According to r²SCAN, the neutral Te vacancy (site 2 of 3) in tetragonal mercury zinc telluride HgZn4Te5 (I-4m2, No. 119) (supercell of 30 atoms) has a mean outward shift of the defect site's first shell of neighbours of -0.073 Å and a largest shift of a host atom of 0.970 Å.

At the r²SCAN level, the neutral C vacancy in tetragonal iron nickel indium carbide FeNi2InC (P4/mmm, No. 123) (supercell of 30 atoms) (remark: not the ground state) shows a mean outward shift of the defect site's first shell of neighbours of -0.021 Å and a largest shift of a host atom of 0.059 Å.

According to r²SCAN, a neutral Cd-on-Te antisite defect (next to 4 Cd) in tetragonal cadmium zinc telluride CdZnTe2 (P-4m2, No. 115) (supercell of 32 atoms) has a mean outward shift of the defect site's first shell of neighbours of 0.000 Å and a largest shift of a host atom of 0.094 Å.

According to r²SCAN, a neutral Ta-on-Ti antisite defect in rhombohedral titanium tantalum niobium carbide TiTaNb2C3 (R3m, No. 160) (supercell of 28 atoms) has a mean outward shift of the defect site's first shell of neighbours of 0.010 Å and a largest shift of a host atom of 0.025 Å.